| formula | symmetry | system | method | remark | ionisation energy [eV] |
|---|---|---|---|---|---|
| triclinic C2H7GdO8S | P-1, triclinic | (010) slab, terminated by H (out of HO) over C (out of CH2O), H2O (out of CH2O), H, C, O (out of HO) and H, from the bulk band edges | r2SCAN+rVV10 | - | 7.0 |
| AgCuIn2Te4 | I-4 | (001) surface, ending in half a plane of Te over AgIn, from the bulk band edges | r2SCAN+rVV10 | - | 4.5 |
| phase Egg (AlSiO3(OH)) | - | (10-2) slab, terminated by O over O and SiH, from the bulk band edges | r²SCAN | - | 8.5 |
| monoclinic Ba2Ta6O15(TeO3)2 | C2/m, monoclinic | (20-1) slab, terminated by a half-occupied layer of O over O, from the bulk band edges | HSE06 | - | 8.4 |
| triclinic KTi2H2F11 | P-1, triclinic | (110) slab, terminated by F (out of 3 F) over H, F, 2 F (out of 3 F) and K, from the bulk band edges | HSE06 | - | 11.2 |
| GdB3O6 | C2/c | (010) surface, ending in 2 B over 2 O, from the bulk band edges | HSE06 | - | 8.4 |
| cubic ordered Sr0.25Ca0.75F2 | Pm-3m, cubic | (221) slab, terminated by a half-occupied layer of F over 2 Ca, from the bulk band edges | r²SCAN | - | 8.1 |
| 12R-Cs2NaAlF6 | - | (0001) slab, terminated by a half-occupied layer of Na over Cs, from the bulk band edges | r²SCAN | - | 6.6 |
| tetragonal ordered Mg0.5Cd0.5S | P-4m2, tetragonal | (100) slab, terminated by MgCdS2 over MgCdS2, from the bulk band edges | r²SCAN | - | 6.4 |
| monoclinic Ca2Ti3O8 | C2/m, monoclinic | (31-1) slab, terminated by 2 O over Ti, from the bulk band edges | r²SCAN | - | 6.8 |
| KSmS2 | R-3m | (10-11) surface, ending in half a plane of K over S, from the bulk band edges | HSE06 | 4f levels left out | 5.2 |
| wurtzite MnS | - | (21-30) slab, terminated by MnS over MnS, from the bulk band edges | r²SCAN | - | 6.1 |
| orthorhombic Sr2P2O7 | Pnma, orthorhombic | (100) slab, terminated by O (out of SrO) over P, 2 O, O, Sr (out of SrO), 2 O, Sr, PO, PO, Sr, 2 O and SrO, from the bulk band edges | r²SCAN | - | 8.3 |
| CaFe2O4-type BaGd2O4 | - | (001) slab, terminated by O over O and Ba, from the bulk band edges | HSE06 | - | 5.6 |
| orthorhombic CaMgB14 | Imma, orthorhombic | (010) slab, terminated by CaMg over B, from the bulk band edges | r²SCAN | - | 3.7 |
| triclinic TlBi2Cl7 | P-1, triclinic | (010) slab, terminated by Cl over Cl and Cl, from the bulk band edges | HSE06 | - | 7.9 |
| orthorhombic LiHSeO3 | P212121, orthorhombic | (010) slab, terminated by O over O and LiH, from the bulk band edges | r²SCAN | - | 6.6 |
| rhombohedral BaPtF6 | R-3m, rhombohedral | (01-12) slab, terminated by F over 2 F, from the bulk band edges | HSE06 | - | 9.3 |
| BaMnSbF | P4/nmm | (101) surface, ending in Sb over MnF, from the bulk band edges | r2SCAN+rVV10 | - | 4.4 |
| half-Heusler TaCoSn | - | (100) slab, terminated by a half-occupied layer of Co over TaSn, from the bulk band edges | HSE06 | - | 4.7 |
| Mg2HgCdS4 | I-42m | (001) surface, ending in half a plane of HgCd over 2 S, from the bulk band edges | r²SCAN | - | 6.5 |
| gamma-Ca3(PO4)2 | - | (10-11) slab, terminated by a half-occupied layer of Ca over Ca and O, from the bulk band edges | r²SCAN | - | 5.5 |
| PKU-5 (Al4B6O15) | - | (11-20) surface, ending in O over Al, from the bulk band edges | r²SCAN | - | 8.2 |
| tetragonal Ba2GeSb4S10 | P42/mbc, tetragonal | (101) slab, terminated by a half-occupied layer of Ba over a half-occupied layer of S, a half-occupied layer of Ba and SbS, from the bulk band edges | HSE06 | - | 5.0 |